DFT results

Mg4SSe3 (Pm), neutral S vacancy, 32-atom cell, from the pure elements | PBEsol | defect formation energy 4.20 eV
HfThSi2O8 (I-4m2) | HSE06 | calculated width of the largest electronic gap close to E_F 6.468 eV | calculated gap between the highest occupied and lowest unoccupied levels 6.468 eV
HfTi2SiO8 (Pm) | PBEsol | Hill-averaged shear modulus G_H 121.5 GPa | Young's modulus (Voigt–Reuss–Hill average) 311.2 GPa | Poisson's ratio from the Hill-averaged bulk and shear moduli 0.281
KLiNb2O6 (R3) | r²SCAN+rVV10 (remark: doubtful: it includes the strain energy of another functional's geometry) | enthalpy of formation -2.83 eV atom⁻¹
Bi3Se4 (R-3m), two-dimensional structure, 1-layer-thick film | LDA | work function 4.80 eV
In3PAs2 (Imm2), (010) surface, 12.8 Å film | PW91 | conduction band minimum below the vacuum level 4.04 eV
(110) ZB gallium arsenide surface, 4.0 Å thick film | revTPSS | conduction band minimum below the vacuum level 3.63 eV [measured: electron affinity 4.07 eV (single crystal, (110) face, photoelectric threshold minus gap)]
(111) gold surface (Fm-3m), 11.8 Å thick film | r²SCAN+D3(BJ) | work function 5.14 eV [measured: work function 5.31 eV (fcc, (111) face)]